DFT results

When SnGeO4 [R-3m] is calculated with SCAN (remark: doubtful), the hole mass (harmonic mean over directions) is 3.774 m_e.
When monoclinic ordered Sc$_{0.6}$Al$_{0.2}$Ga$_{0.2}$N [Cm] is calculated with PBE, the hole mass (harmonic mean over directions) is 0.452 m_e.
Experiment gives PbSe (Fm-3m) a hole mass of 0.34 m_e (weighted average). We ran LDA on tetragonal PbSe [I4/mmm] (remark: doubtful: the gap is so narrow that the bands may be inverted) and found that its hole mass (harmonic mean over directions) is 0.097 m_e.
We ran rev-vdW-DF2 on orthorhombic Al$_2$AsB$_2$N$_3$ [Pmm2] and found that its hole mass (harmonic mean over directions) is 0.671 m_e.
When monoclinic O$_8$Si$_3$Ti [C2/m] ((010) plane strained biaxially by +2.25%) is calculated with LAK, the hole mass (harmonic mean over directions) is 1.723 m_e.
When LaAlO3 [Imma] (+2% uniaxial strain along [001]) is calculated with PBEsol (remark: doubtful), the hole mass (harmonic mean over directions) is 0.996 m_e.
We ran PBEsol on HfZr3O8 [P-4m2] (+1.8% shear strain between [110] and [001]) (remark: doubtful) and found that its hole mass (harmonic mean over directions) is 1.642 m_e.
We ran rev-vdW-DF2 on orthorhombic ordered SnZr$_{0.5}$Ti$_{0.5}$O$_3$ [Pmm2] (uniaxial strain ∥ [010]: +3%, transverse dimensions constant) (remark: doubtful) and found that its hole mass (harmonic mean over directions) is 0.538 m_e.